Simulation summary

LAK on r²SCAN geometries gives a Zn atom (neighbours O at 1.90, 1.92 and 1.93 Å; H at 1.79 Å; nearest metal In at 2.94 Å; 1.79 Å from the defect) at interstitial H (charge -1; as H on metal; nearest metals Zn at 1.8 Å, In at 1.9 Å, In at 2.8 Å, Ga at 2.8 Å and In at 3.1 Å) in amorphous InGaZnO4 of low density (5.24 g/cm³) (remark: such values missed their lab check; a learned potential made the glass; usually not the lowest form at this charge) a nuclear quadrupole coupling constant C_Q of ⁶⁷Zn of 29.4 MHz and a η_Q of 0.42.